[r2SCAN+rVV10] orthorhombic AgPb2PaS5 (space group No. 36): m*_DOS (electrons) = 11 m_0, effective density of states at the conduction band edge at 300 K = 9.5e+20 per cm³, CB1–CB2 separation = 0.00 eV, mh* = 1.7 m_0, hole DOS mass mdh = 2.7 m_0, Nv at 300 K = 1.1e+20 per cm³
[r2SCAN+rVV10] monoclinic AlC4N2H4Br3 (space group No. 15): m*_DOS (electrons) = 7.2 m_0, effective density of states at the conduction band edge at 300 K = 4.9e+20 per cm³, CB1–CB2 separation = 0.05 eV, mh* = 5.2 m_0, hole DOS mass mdh = 7.9 m_0, Nv at 300 K = 5.5e+20 per cm³
[DFT (r2SCAN)] orthorhombic Cs2CdSn (space group No. 63): m*_DOS (electrons) = 0.53 m_0, effective density of states at the conduction band edge at 300 K = 9.8e+18 per cm³, CB1–CB2 separation = 0.50 eV, mh* = 1.4 m_0, hole DOS mass mdh = 1.4 m_0, Nv at 300 K = 4e+19 per cm³
[DFT (r2SCAN)] orthorhombic SrScCmO4 (space group No. 36): m*_DOS (electrons) = 0.91 m_0, effective density of states at the conduction band edge at 300 K = 2.2e+19 per cm³, energy distance to the next-lowest conduction band with the same spin orientation = 0.03 eV, mh* = 11 m_0, hole DOS mass mdh = 7.4 m_0, Nv at 300 K = 5e+20 per cm³
[r2SCAN+rVV10] rhombohedral CuPCl (space group No. 166): m*_DOS (electrons) = 2.5 m_0, effective density of states at the conduction band edge at 300 K = 1e+20 per cm³, CB1–CB2 separation = 1.43 eV, mh* = 1.4 m_0, hole DOS mass mdh = 4.6 m_0, Nv at 300 K = 2.5e+20 per cm³
[r2SCAN+rVV10] cubic RbAg3TiSe4 (space group No. 215): m*_DOS (electrons) = 0.54 m_0, effective density of states at the conduction band edge at 300 K = 1e+19 per cm³, CB1–CB2 separation = 0.25 eV, mh* = 0.78 m_0, hole DOS mass mdh = 2.0 m_0, Nv at 300 K = 7e+19 per cm³
[r2SCAN+rVV10] UNpBr6 (space group C2/m): m*_DOS (electrons) = 24 m_0, effective density of states at the conduction band edge at 300 K = 3e+21 per cm³, energy distance to the next-lowest conduction band with the same spin orientation = 0.05 eV, hole DOS mass mdh = 28 m_0, Nv at 300 K = 3.6e+21 per cm³, energy separation to the next valence band of the same spin = 0.01 eV
[r2SCAN+U] monoclinic ZnFeP2O7 (space group No. 14): m*_DOS (electrons) = 2.8 m_0, effective density of states at the conduction band edge at 300 K = 1.1e+20 per cm³, energy distance to the next-lowest conduction band with the same spin orientation = 0.00 eV, hole DOS mass mdh = 20 m_0, Nv at 300 K = 2.2e+21 per cm³, energy separation to the next valence band of the same spin = 0.04 eV
[r2SCAN+rVV10] triclinic KNpSn2Cl8 (space group No. 2): m*_DOS (electrons) = 14 m_0, effective density of states at the conduction band edge at 300 K = 1.3e+21 per cm³, energy distance to the next-lowest conduction band with the same spin orientation = 0.02 eV, E_CBM(opposite spin) − E_CBM = 0.38 eV, mh* = 44 m_0, hole DOS mass mdh = 12 m_0
[DFT (r2SCAN)] Fr3MoH8 (space group I-42m): m*_DOS (electrons) = 1.2 m_0, effective density of states at the conduction band edge at 300 K = 3.1e+19 per cm³, energy distance to the next-lowest conduction band with the same spin orientation = 1.07 eV, hole DOS mass mdh = 21 m_0, Nv at 300 K = 2.4e+21 per cm³, energy separation to the next valence band of the same spin = 1.44 eV
[DFT (r2SCAN)] monoclinic Na4Ti5O12 (space group No. 12): m*_DOS (electrons) = 5.4 m_0, effective density of states at the conduction band edge at 300 K = 3.2e+20 per cm³, CB1–CB2 separation = 0.00 eV, mh* = 3.8 m_0, hole DOS mass mdh = 8.7 m_0, Nv at 300 K = 6.5e+20 per cm³
[r2SCAN+rVV10] rhombohedral SmHIBr (space group No. 160): m*_DOS (electrons) = 4.2 m_0, effective density of states at the conduction band edge at 300 K = 2.1e+20 per cm³, CB1–CB2 separation = 0.36 eV, mh* = 1.1 m_0, hole DOS mass mdh = 2.4 m_0, Nv at 300 K = 9.2e+19 per cm³
[DFT (r2SCAN)] cubic AlW4Se8 (space group No. 216): m*_DOS (electrons) = 2.2 m_0, effective density of states at the conduction band edge at 300 K = 8.2e+19 per cm³, energy distance to the next-lowest conduction band with the same spin orientation = 1.23 eV, E_CBM(opposite spin) − E_CBM = 1.01 eV, mh* = 8.6 m_0, hole DOS mass mdh = 8.2 m_0
[r2SCAN+U] trigonal MgCrF6 (space group No. 149): m*_DOS (electrons) = 10 m_0, effective density of states at the conduction band edge at 300 K = 8.3e+20 per cm³, energy distance to the next-lowest conduction band with the same spin orientation = 1.54 eV, mh* = 11 m_0, hole DOS mass mdh = 19 m_0, Nv at 300 K = 2.1e+21 per cm³
[r2SCAN+rVV10] monoclinic Rb2OsBr4F2 (space group No. 12): m*_DOS (electrons) = 22 m_0, effective density of states at the conduction band edge at 300 K = 2.5e+21 per cm³, energy distance to the next-lowest conduction band with the same spin orientation = 0.00 eV, mh* = 2.3 m_0, hole DOS mass mdh = 3.6 m_0, Nv at 300 K = 1.7e+20 per cm³
[r2SCAN+U] Sr2TiWO6 (space group P-1): m*_DOS (electrons) = 0.88 m_0, effective density of states at the conduction band edge at 300 K = 2.1e+19 per cm³, energy distance to the next-lowest conduction band with the same spin orientation = 0.37 eV, mh* = 3.0 m_0, hole DOS mass mdh = 5.7 m_0, Nv at 300 K = 3.4e+20 per cm³